Computed values

Compound & Case & Method & Remark & Initial-state Ga 1s binding-energy shift (relative to its element's mean in the defect-free film) [eV] & Initial-state Ga 1s binding-energy shift (relative to the same atom without the defect) [eV] \\
\hline
amorphous InGaZnO4 of low density (4.75 g/cm³) & Ga atom (bonded to 4 O; 2.59 Å from the defect) at interstitial H (charge +1; as a hydroxyl; nearest metals Ga at 2.4 Å, Ga at 2.6 Å, Zn at 2.7 Å, Zn at 2.9 Å and In at 3.2 Å) & DFT (r2SCAN) & not checked against measurements; a learned potential made the glass; without the cell's charged background, about 0.2 eV higher per unit of positive charge; with the core hole its sign may differ & 0.01 & 0.18 \\